Crystal, Symmetry, Case, Method, Work function Φ [eV]
TiRuSi (0 1 1) surface, No. 46, "top layer 2 Ru, then 2 Si and Ti", r2SCAN meta-GGA, 4.3
SrCa₂Zn₄ (0 1 1) surface, No. 71, "top layer Ca, then Zn", r2SCAN meta-GGA, 3.0
FeB-type LaSi (1 0 0) surface, No. 62, "top layer La, then Si", r2SCAN meta-GGA, 2.4
Sr₂Ru₂GeSi (0 0 1) surface, No. 99, "top layer Sr, then Si", r2SCAN meta-GGA, 2.4